RPBE ΔSCF on r²SCAN+rVV10 geometries predicts that a Cl atom (bonded to 2 Ru and Al of the surface) of reacted SiMe3Cl (split into C2H6Si (on Ru), CH3 (on Ru) and Cl (on Al and Ru)) on clean (110) surface of RuAl (at a coverage of 1.00/nm²) (remark: not checked against measurements; other products may be lower) has a core-level Cl 2p3/2 binding-energy shift (relative to Cl bonded to Si in gaseous SiMe3Cl, after adding the adsorbate-free surface's work function) of -1.79 eV.
PBEsol at r²SCAN's lattice predicts that a B–C defect pair ($\mathrm{B_{Si}}$–$\mathrm{C_{i}}$) in 4H-silicon carbide (4H polytype, charge +1, Cs symmetry, local vibrational mode: the 2nd highest of 5) has a harmonic wavenumber of 1149 cm-1.
PBEsol gives a single Nb adatom on the Si-terminated (10-11) surface of C40-NbSi$_{2}$ (bulk-terminated surface) (remark: the same calculation in r2SCAN missed its lab check on pure metals' adatoms; its lowest form is Nb on Si's site plus Si adatom; a lower path may exist; may depend on the cell's size; may not be converged with the cell's size; uses lower magnetic states in which it wasn't relaxed; another, rearranged cut of this plane is lower; this ideal face wouldn't be stable in equilibrium) a migration barrier counted from the lowest metastable state on its path (across [010]) of 2.02 eV and a saddle-point energy relative to the unreconstructed defect (across [010]) of 1.68 eV.
B2GP-PLYP-D3(BJ)//ωB97X-D3(BJ) predicts that dissociative ionization of gas-phase MnCl(CO)₅ by electron impact to give Mn(CO)₅⁺ + Cl + 2e⁻ (remark: not checked against measurements) has a thermochemical threshold energy at 0 K of 10.97 eV.
DD-RSH-CAM predicts that Zn on W's site in 2H-WS2 (P63/mmc) has a highest stable charge of 0.00 e.
LDA gives polar orthorhombic (Pca21) Hf0.5Zr0.5O2 with Sn on 6.25% of the cation sites (stress-free, one quasi-random Hf15Zr15Sn2O64 cell, lowest unconstrained path found for polarization reversal in 32 formula units) (remark: not checked against measurements) a switching barrier of 55.3 meV per formula unit.
optB88-vdW//rev-vdW-DF2 predicts that C$_{6}$H$_{6}$* on N/Ti-terminated TiN(100) (surface cell area 1.07 nm²) (remark: not checked against measurements) has a mean adsorption energy per adsorbate (negative if bound) (0.9 per nm²) of -0.77 eV, a mean adsorption energy per adsorbate (negative if bound) (1.9 per nm²) of -0.79 eV and a mean adsorption energy per adsorbate (negative if bound) (2.8 per nm²) of -0.81 eV.
r²SCAN+rVV10 gives the etch step (*N)SiF3 + HF(g) + NH3(g) → *NH + NH3(g) + SiF4(g) (HF breaking the last Si-N back bond, with NH3 as the proton's relay; once the site has reacted with 2 HF) on β-Si$_{3}$N$_{4}$(0001) surface with 6.0 OH groups and 6.0 NH groups per nm² (1.50 nm² surface cell) (remark: the surface is metastable, as it has a lower form) a zero-point correction to the transition-state energy (relative to the separated reactants) of 0.12 eV and a zero-point correction to the reaction energy (from the separated reactants to the separated products) of 0.09 eV.